First-principles data

Formula  Symmetry  Case  measured  Functional  Remark  Result
Ag3Sn  Fm-3m  -  Ag3Sn (Pmmn): band gap = 0 eV (a metal, no gap)  r2SCAN-L  -  theoretical energy band gap 0.00 eV
Zr6RuSe  P-1  -  -  MACE-MPA-0 (machine-learned potential)  without LO-TO splitting  highest phonon wavenumber at q = 0 (without LO–TO splitting) 278 cm^-1
Na2LaInSe4  P2/m  -  -  PET-MAD-S 1.6 (machine-learned potential)  -  formation energy -1.49 eV per atom
VNiSi  Pnma  +2.25% shear strain between [001] and [100]  -  TASK  -  electronic DOS in a window of about ±0.4 eV centered on the Fermi energy 0.697 states/eV per atom